Calculated properties

## skutterudite LaOs₄Sb₁₂, DFT-r2SCAN optimised crystal structure
r²SCAN + Boltzmann transport with a constant mean free path results
remark: not checked against measurements
transverse orbital magnetoresistance Δρ/ρ (averaged over three axes, with field times mean free path at 100 T nm): 2.6 %
transverse orbital magnetoresistance Δρ/ρ (averaged over three axes, with field times mean free path at 1000 T nm): 55 %
longitudinal orbital magnetoresistance Δρ/ρ (averaged over three axes, with field times mean free path at 100 T nm): 1.3 %
longitudinal orbital magnetoresistance Δρ/ρ (averaged over three axes, with field times mean free path at 1000 T nm): 24 %

## the gas-phase dissociation AsCl2(SH) → AsCl(SH) + Cl
ωB97M-V//ωB97X-D3(BJ) results
remark: not checked against measurements
bond dissociation energy at 0 K: 3.13 eV

## hexagonal ZnO (P63mc) in which Zr substitutes for 2.08% of the Zn (dopant concentration 8.8×10²⁰ cm⁻³), periodic charge-neutral doping, pristine r2SCAN lattice constants, SOC not included
TASK on r²SCAN geometries results
remark: the same calculation in HSE06 missed its lab check
computed change in the band gap on doping (between the host-like band edges): -0.079 eV

## single adatom of Mo on W(110) with one quarter of its top-layer sites taken by Cu
GGA-PBEsol results
remark: the same calculation in r2SCAN+rVV10 missed its lab check on metal adatoms; the added element's arrangement is assumed
adsorption energy from the free atom (negative if bound): -6.172 eV

## Mg-substituted ZnO in the zinc blende structure, with a Mg cation site fraction of 66.7%, 0 GPa, Mg₃₂Zn₁₆O₄₈ quasirandom supercell, single configuration
LDA results
remark: not checked against measurements
lattice constant a: 4.506 Å

## bare MgO(100), surface O atom (bonded to C of the adsorbate; 3.5 Å above the adsorbate-free surface's top heavy atom) beside reacted CF2 (split into CO (with O from the slab, on Mg) and 2 × F (on Mg)), coverage 0.71 per nm²
PBEsol ΔSCF on r²SCAN+rVV10 geometries results
remark: its lab check passed, but had no case like this; other products may be lower; less sure, as electrons probably drifted into a level that the hole pulls down
core-level O 1s binding energy (from the vacuum level of the adsorbate-free surface, calibrated to one measured line): 538.90 eV
core-level O 1s binding-energy shift (relative to the substrate's own line): 4.86 eV

## release of one mole of WBr₄S gas from 1/2 mol of crystalline W₂Br₈S₂, molecular crystal, SG P21/c, 2 f.u./primitive cell
r²SCAN-D4//rev-vdW-DF2 results
remark: the same calculation in rev-vdW-DF2 missed its lab check on differences between like compounds
static sublimation energy (no vibrations): 86.1 kJ/mol
sublimation enthalpy at 298 K: 81.2 kJ/mol

## α-cristobalite SiO₂(101) surface with 2.4 trimethylsiloxy and 2.4 OH groups per nm², band of the symmetric Si-C stretch of CH3 bonded to Si (mixed with the motion of the slab's own bonds; 4 modes per cell), in-plane cell area of 1.6 nm²
r²SCAN+rVV10 results
remark: one of several forms of this termination; less sure, as it couples to atoms that were held
share of the named motion in the band: 59 %

## β-ZrF4(100) with one added ZrF4 unit, reaction Zr(acac)* + F* + Hacac(g) → Zr(acac)2* + HF(g) at the added Zr atom (originally bonded to 6 F), 1.54 nm² cell
RPBE//r²SCAN+rVV10 results
remark: not checked against measurements
reaction energy of the ligand's uptake: 0.09 eV

## In-Ga-Zn oxide (amorphous, 3:1:2 metal atomic ratio), O atom (bonded to 1 In, 1 Ga and 1 Zn; to 2 In, 1 Ga and 1 Zn without the defect; 3.43 Å from the defect) at an O vacancy holding one H (charge -1; as H on metal; the missing O was bonded to 3 In; nearest metals In at 1.5 Å, In at 2.2 Å, Ga at 2.5 Å, In at 2.7 Å and In at 3.5 Å)
r²SCAN results
remark: such values missed their lab check; a learned potential made the glass; it may ionize in a larger cell; metals trap two of the electrons, and in HSE06 such forms are almost never as stable as charge +1; includes a lasting rearrangement of the glass
quadrupole coupling C_Q of ¹⁷O: 5.35 MHz
field-gradient asymmetry η: 0.71

## SiICH₂CHCH₂ adsorbate on the Ni/Si-terminated NiSi(111) facet
RPBE//rev-vdW-DF2 results
remark: the same calculation in rev-vdW-DF2 missed its lab check; the surface itself rearranges
formation energy (against CH4(g), SiH4(g), HI(g) and H2(g)): 1.54 eV

## gaseous Mo(CO)2(PH3), name: dicarbonyl(phosphine)molybdenum
ωB97X-D3(BJ) results
Mo-C distance (center to ligand): 1.888 Å
Mo-P distance: 2.295 Å
C-Mo-C angle: 86 degrees
C-Mo-P angle: 86 degrees